DFT results

According to r2SCAN, a Zn atom (bonded to 4 O; 3.88 Å from the defect) at interstitial H (charge -1; as H on metal; nearest metals Zn at 1.6 Å, Zn at 1.8 Å, Ga at 3.2 Å, Ga at 3.4 Å and Zn at 3.5 Å) in a-GaZnO (Ga:Zn = 1:2) (remark: not checked against measurements; a learned potential made the glass; usually not the lowest form at this charge; includes a lasting rearrangement of the glass; without the cell's charged background, about 0.2 eV higher per unit of positive charge; with the core hole its sign may differ) has an initial-state ΔBE(Zn 1s) vs. the Zn mean in the defect-free film of -0.10 eV and an initial-state Zn 1s core-level binding energy shift relative to the same atom in the defect-free structure of -0.11 eV. At the r2SCAN level, a Zn atom (bonded to 4 O; 2.77 Å from the defect) at an O vacancy holding two H (charge +2; as one H on metal and a hydroxyl; the missing O was bonded to 2 In and 1 Zn; nearest metals In at 1.8 Å, Zn at 2.5 Å, Zn at 2.7 Å, In at 2.8 Å and Zn at 3.2 Å) in amorphous mixed oxide of indium, gallium and zinc in the atomic proportions 2:1:2 (remark: not checked against measurements; a learned potential made the glass; the structure isn't a minimum in HSE06; includes a lasting rearrangement of the glass; without the cell's charged background, about 0.2 eV higher per unit of positive charge; with the core hole its sign may differ) shows an initial-state ΔBE(Zn 1s) vs. the Zn mean in the defect-free film of 0.24 eV and an initial-state Zn 1s core-level binding energy shift relative to the same atom in the defect-free structure of 0.09 eV. At the r2SCAN level, a Zn atom (bonded to 4 O; 3.93 Å from the defect) at an O vacancy with two H 4.1 and 4.2 Å away (charge 0; as two H on metals; the missing O was bonded to 4 In; the metals nearest to the vacant site are In at 2.3 Å, In at 2.6 Å, In at 2.6 Å, In at 2.8 Å and Zn at 3.0 Å) in a-InZnO (In:Zn = 1:2) (remark: not checked against measurements; a learned potential made the glass; with the core hole its sign may differ) shows an initial-state ΔBE(Zn 1s) vs. the Zn mean in the defect-free film of -0.13 eV and an initial-state Zn 1s core-level binding energy shift relative to the same atom in the defect-free structure of -0.32 eV. At the r2SCAN level, a Zn atom (neighbours O at 1.85, 1.86 and 1.89 Å; nearest metal Ga at 2.99 Å; 2.54 Å from the defect) at an O vacancy (charge +2; the missing O was bonded to 2 In, 1 Ga and 1 Zn; nearest metals In at 2.3 Å, In at 2.5 Å, Ga at 2.5 Å, Zn at 2.5 Å and In at 3.3 Å) in amorphous In-Ga-Zn oxide (In:Ga:Zn = 1:2:1) (remark: not checked against measurements; a learned potential made the glass; without the cell's charged background, about 0.2 eV higher per unit of positive charge; with the core hole its sign may differ) shows an initial-state ΔBE(Zn 1s) vs. the Zn mean in the defect-free film of 1.06 eV and an initial-state Zn 1s core-level binding energy shift relative to the same atom in the defect-free structure of 1.21 eV. At the r2SCAN level, a Zn atom (bonded to 4 O; 3.17 Å from the defect) at interstitial H (charge -1; as H on metal; nearest metals Zn at 1.8 Å, In at 1.8 Å, Zn at 3.2 Å, Ga at 3.4 Å and Ga at 3.7 Å) in amorphous mixed oxide of indium, gallium and zinc in the atomic proportions 4:1:1 (remark: not checked against measurements; a learned potential made the glass; usually not the lowest form at this charge; includes a lasting rearrangement of the glass; without the cell's charged background, about 0.2 eV higher per unit of positive charge; with the core hole its sign may differ) shows an initial-state ΔBE(Zn 1s) vs. the Zn mean in the defect-free film of -0.02 eV and an initial-state Zn 1s core-level binding energy shift relative to the same atom in the defect-free structure of 0.18 eV. At the r2SCAN level, a Zn atom (bonded to 4 O; 2.41 Å from the defect) at interstitial H (charge -1; as a hydroxyl; nearest metals Zn at 2.4 Å, Zn at 2.4 Å, Zn at 2.4 Å, Ga at 2.6 Å and In at 2.7 Å) in amorphous mixed oxide of indium, gallium and zinc in the atomic proportions 5:1:6 (remark: not checked against measurements; a learned potential made the glass; it may ionize in a larger cell; metals trap two of the electrons, and in HSE06 such forms are almost never as stable as charge +1; includes a lasting rearrangement of the glass; without the cell's charged background, about 0.2 eV higher per unit of positive charge; with the core hole its sign may differ) shows an initial-state ΔBE(Zn 1s) vs. the Zn mean in the defect-free film of 0.17 eV and an initial-state Zn 1s core-level binding energy shift relative to the same atom in the defect-free structure of 0.26 eV. At the r2SCAN level, a Zn atom (bonded to 4 O; 3.18 Å from the defect) at interstitial H (charge -1; as a hydroxyl; nearest metals Zn at 2.5 Å, Ga at 2.5 Å, Zn at 2.5 Å, Ga at 2.7 Å and Zn at 3.0 Å) in amorphous In-Ga-Zn oxide (In:Ga:Zn = 1:3:6) (remark: not checked against measurements; a learned potential made the glass; metals trap two of the electrons, and in HSE06 such forms are almost never as stable as charge +1; includes a lasting rearrangement of the glass; without the cell's charged background, about 0.2 eV higher per unit of positive charge; with the core hole its sign may differ) shows an initial-state ΔBE(Zn 1s) vs. the Zn mean in the defect-free film of 0.18 eV and an initial-state Zn 1s core-level binding energy shift relative to the same atom in the defect-free structure of 0.04 eV. At the r2SCAN level, a Zn atom (bonded to 4 O; 3.38 Å from the defect) at an O vacancy with one H 2.1 Å away (charge -1; as H on metal; the missing O was bonded to 1 Ga and 2 Zn; the metals nearest to the vacant site are Ga at 1.5 Å, Zn at 1.6 Å, Zn at 1.9 Å, Ga at 3.3 Å and Zn at 3.4 Å) in amorphous mixed oxide of indium, gallium and zinc in the atomic proportions 1:1:4 (remark: not checked against measurements; a learned potential made the glass; it may ionize in a larger cell; metals trap two of the electrons, and in HSE06 such forms are almost never as stable as charge +1; without the cell's charged background, about 0.2 eV higher per unit of positive charge; with the core hole its sign may differ) shows an initial-state ΔBE(Zn 1s) vs. the Zn mean in the defect-free film of 0.22 eV and an initial-state Zn 1s core-level binding energy shift relative to the same atom in the defect-free structure of -0.29 eV. According to r2SCAN, a Zn atom (bonded to 4 O; 3.87 Å from the defect) at an O vacancy holding one H (charge -1; as H on metal; the missing O was bonded to 3 Ga; nearest metals Ga at 1.2 Å, Ga at 1.8 Å, Ga at 2.8 Å, Ga at 2.9 Å and Zn at 3.5 Å) in a-GaZnO (Ga:Zn = 2:1) (remark: not checked against measurements; a learned potential made the glass; metals trap two of the electrons; without the cell's charged background, about 0.2 eV higher per unit of positive charge; with the core hole its sign may differ) has an initial-state ΔBE(Zn 1s) vs. the Zn mean in the defect-free film of -0.28 eV and an initial-state Zn 1s core-level binding energy shift relative to the same atom in the defect-free structure of -0.07 eV. At the r2SCAN level, a Zn atom (neighbours O at 1.91 and 1.94 Å; H at 1.55 Å; nearest metal Zn at 2.95 Å; 1.55 Å from the defect) at an O vacancy with one H 2.1 Å away (charge -1; as H on metal; the missing O was bonded to 1 Ga and 3 Zn; the metals nearest to the vacant site are Ga at 1.7 Å, Zn at 1.8 Å, Zn at 2.0 Å, Zn at 2.6 Å and Zn at 2.7 Å) in a-InGaZnO$_{4}$ cooled at a rate of 270 × 10¹² K/s (remark: not checked against measurements; a learned potential made the glass; it may ionize in a larger cell; metals trap two of the electrons, and in HSE06 such forms are almost never as stable as charge +1; includes a lasting rearrangement of the glass; without the cell's charged background, about 0.2 eV higher per unit of positive charge; with the core hole its sign may differ) shows an initial-state ΔBE(Zn 1s) vs. the Zn mean in the defect-free film of 0.56 eV and an initial-state Zn 1s core-level binding energy shift relative to the same atom in the defect-free structure of 0.46 eV. At the r2SCAN level, a Zn atom (bonded to 4 O; 2.63 Å from the defect) at an O vacancy (charge 0; the missing O was bonded to 1 In, 1 Ga and 1 Zn; nearest metals In at 1.8 Å, Ga at 2.5 Å, Zn at 2.6 Å, Zn at 2.7 Å and In at 3.3 Å) in amorphous mixed oxide of indium, gallium and zinc in the atomic proportions 3:2:1 (remark: not checked against measurements; a learned potential made the glass; it may ionize in a larger cell; with the core hole its sign may differ) shows an initial-state ΔBE(Zn 1s) vs. the Zn mean in the defect-free film of 0.02 eV and an initial-state Zn 1s core-level binding energy shift relative to the same atom in the defect-free structure of 0.17 eV. At the r2SCAN level, a Zn atom (bonded to 5 O; 3.45 Å from the defect) at an O vacancy (charge +2; the missing O was bonded to 2 In and 1 Zn; nearest metals Zn at 2.3 Å, In at 2.3 Å, In at 2.8 Å, In at 3.1 Å and In at 3.2 Å) in amorphous mixed oxide of indium, gallium and zinc in the atomic proportions 2:1:3 (remark: not checked against measurements; a learned potential made the glass; without the cell's charged background, about 0.2 eV higher per unit of positive charge; with the core hole its sign may differ) shows an initial-state ΔBE(Zn 1s) vs. the Zn mean in the defect-free film of -0.52 eV and an initial-state Zn 1s core-level binding energy shift relative to the same atom in the defect-free structure of 0.06 eV. At the r2SCAN level, a Zn atom (bonded to 4 O; 3.83 Å from the defect) at interstitial H (charge -1; as a hydroxyl; nearest metals Ga at 2.4 Å, Zn at 2.6 Å, Zn at 2.7 Å, Zn at 2.8 Å and Zn at 2.8 Å) in amorphous Ga-Zn oxide (Ga:Zn = 1:5) (remark: not checked against measurements; a learned potential made the glass; metals trap two of the electrons, and in HSE06 such forms are almost never as stable as charge +1; includes a lasting rearrangement of the glass; without the cell's charged background, about 0.2 eV higher per unit of positive charge; with the core hole its sign may differ) shows an initial-state ΔBE(Zn 1s) vs. the Zn mean in the defect-free film of -0.15 eV and an initial-state Zn 1s core-level binding energy shift relative to the same atom in the defect-free structure of 0.15 eV. According to r2SCAN, a Zn atom (bonded to 4 O; to 5 O without the defect; 2.04 Å from the defect) at an O vacancy (charge +2; the missing O was bonded to 2 Ga and 1 Zn; nearest metals Ga at 1.9 Å, Zn at 2.0 Å, Ga at 2.7 Å, Ga at 3.3 Å and Zn at 3.4 Å) in a-GaZnO (Ga:Zn = 1:1) (remark: not checked against measurements; a learned potential made the glass; without the cell's charged background, about 0.2 eV higher per unit of positive charge; with the core hole its sign may differ) has an initial-state ΔBE(Zn 1s) vs. the Zn mean in the defect-free film of 0.54 eV and an initial-state Zn 1s core-level binding energy shift relative to the same atom in the defect-free structure of 0.73 eV. At the r2SCAN level, a Zn atom (bonded to 5 O; 2.64 Å from the defect) at interstitial H (charge +1; as a hydroxyl; nearest metals Zn at 2.4 Å, Zn at 2.5 Å, Zn at 2.5 Å, Zn at 2.6 Å and Zn at 2.6 Å) in a-InZnO (In:Zn = 1:5) (remark: not checked against measurements; a learned potential made the glass; includes a lasting rearrangement of the glass; without the cell's charged background, about 0.2 eV higher per unit of positive charge; with the core hole its sign may differ) shows an initial-state ΔBE(Zn 1s) vs. the Zn mean in the defect-free film of -0.41 eV and an initial-state Zn 1s core-level binding energy shift relative to the same atom in the defect-free structure of 0.02 eV. At the r2SCAN level, a Zn atom (bonded to 4 O; 2.35 Å from the defect) at interstitial H (charge +1; as a hydroxyl; nearest metals Zn at 2.3 Å, Zn at 2.5 Å, In at 2.6 Å, In at 2.9 Å and Zn at 2.9 Å) in amorphous In-Zn oxide (In:Zn = 1:3) (remark: not checked against measurements; a learned potential made the glass; includes a lasting rearrangement of the glass; without the cell's charged background, about 0.2 eV higher per unit of positive charge; with the core hole its sign may differ) shows an initial-state ΔBE(Zn 1s) vs. the Zn mean in the defect-free film of -0.01 eV and an initial-state Zn 1s core-level binding energy shift relative to the same atom in the defect-free structure of 0.18 eV.